tetragonal O2 S1 W1 [P4/mmm]; vdW-DF-C09 (remark: doubtful: the cell and its end members may not have kept one structure); enthalpy of mixing ΔH_mix from the Pm-3m end members WO3 and WS3: -4.397 meV atom⁻¹
tetragonal O1 S2 W1 [P4/mmm]; DFT-r2SCAN (remark: doubtful: the cell and its end members may not have kept one structure); enthalpy of mixing ΔH_mix from the Pm-3m end members WO3 and WS3: -4.425 meV atom⁻¹
tetragonal O1 S5 W2 [I4/mmm]; TPSS (remark: doubtful: it includes the strain energy of another functional's geometry); enthalpy of mixing ΔH_mix from the Pm-3m end members WO3 and WS3: 48.12 meV atom⁻¹